Simulation summary

RPBE//r2SCAN+rVV10 gives the reaction Hf* + 4 Cl* + 3 C2H6(g) → Hf vacancy + HfCl(C2H5)3(g) + 3 HCl(g) at a top Hf atom (originally bonded to 4 O and 3 Cl) on chlorinated monoclinic HfO2(-111), with 9.2 Cl per nm² (1.31 nm² cell) (remark: r2SCAN+rVV10 missed its lab check on which materials etch; includes the strain of a crowded layer; may include a rearrangement of the surface) an overall reaction energy per atom removed of 4.39 eV. HSE06-D3(BJ)//r2SCAN+rVV10 gives the etch reaction MgF2(s) + 2 Hhfac(g) → Mg(hfac)2(g) + 2 HF(g) of bulk solid phase of MgF₂ (space group P42/mnm) (remark: only r2SCAN+rVV10 has a lab check's verdict) an overall reaction energy per atom removed of 2.32 eV.